With HSE12s, we obtain for Rh$_2$Pt(100) surface (space group No. 62) (10.8 Å film) a calculated band-gap energy of 0.00 eV.
With BEEF-vdW, we obtain for LaCdGa$_2$Al$_4$ (space group No. 123) a calculated band-gap energy of 0.00 eV.
Calculations on a two-dimensional crystal of InAlS$_3$ (space group No. 12) (1 layer) with GW (G0W0 from PBEsol) yield a calculated band-gap energy of 3.53 eV.
Calculations on SrSbO$_2$Cl (space group No. 11) with HISS yield a calculated band-gap energy of 5.01 eV.
Calculations on ordered Mg$_{0.5}$Cd$_{0.5}$Te (space group No. 122) with SCAN+rVV10 yield a calculated band-gap energy of 1.90 eV.
Calculations on CaInClBr$_2$(110) surface (space group No. 63) (12.2 Å film) with DFT-LDA yield a calculated band-gap energy of 2.93 eV.
With HISS, we obtain for a slab cut parallel to the (10$\bar{1}$0) plane of Pd$_4$Cu$_3$Ga$_2$ (about 7 Å thick (on the ordered crystal's own axes), with Zn for the outermost Cu) a calculated band-gap energy of 0.00 eV.
With GGA-PBEsol, we obtain for AgAuAl2O4 (space group C2/m) a calculated band-gap energy of 1.02 eV.
With HSE, we obtain for Ba$_3$LaAg$_4$(110) surface (space group No. 123) (8.3 Å film) a calculated band-gap energy of 0.00 eV.
With HSE, we obtain for the (010) surface of ZrNb2C3 (space group Immm) (6.8 Å film) a calculated band-gap energy of 0.00 eV.
With r²SCAN, we obtain for VCo$_8$(110) surface (space group No. 139) (20.9 Å film) (remark: doubtful) a calculated band-gap energy of 0.00 eV.
With HSE03, we obtain for Cs$_2$CaCl$_2$I$_2$ (space group No. 139) a calculated band-gap energy of 5.15 eV.
With HSE, we obtain for TiVAs(100) surface (space group No. 129) (8.9 Å film) a calculated band-gap energy of 0.00 eV.
Calculations on the (11-20) surface of Sc2CS (space group P63/mmc) (5.1 Å film) with HSE yield a calculated band-gap energy of 1.18 eV.
Calculations on CoPd$_5$(100) surface (space group No. 65) (3.8 Å film) with HSE03 yield a calculated band-gap energy of 0.00 eV.
With r²SCAN, we obtain for TiMnCoGe (space group No. 216) a calculated band-gap energy of 0.34 eV.
With OFR2, we obtain for Ti$_2$CoNiSi$_2$ (space group No. 26) a calculated band-gap energy of 0.00 eV.
Calculations on Ru$_2$CuAl$_3$ (space group No. 129) with optB86b-vdW yield a calculated band-gap energy of 0.00 eV.
Calculations on the (010) surface of Sc5MoN6 (space group C2/m) (14.0 Å film) with HSE12s yield a calculated band-gap energy of 0.00 eV.
With HSE, we obtain for AlNi$_6$Cu (space group No. 123) a calculated band-gap energy of 0.00 eV.
Calculations on ordered Mg$_{0.5}$Zn$_{0.5}$O(100) surface (space group No. 115) (4.9 Å film) with GGA-PBEsol yield a calculated band-gap energy of 1.98 eV. In the lab, Mg0.5Zn0.5O (alloy) shows a band gap of 4.5 eV (film).
With MS1, we obtain for CdSn$_4$Te$_5$(100) surface (space group No. 87) (19.7 Å film) a calculated band-gap energy of 0.00 eV.
With HSE, we obtain for YZr5In6 (space group Immm) a calculated band-gap energy of 0.00 eV.
With HISS, we obtain for NbCu2 (space group P6/mmm) a calculated band-gap energy of 0.00 eV.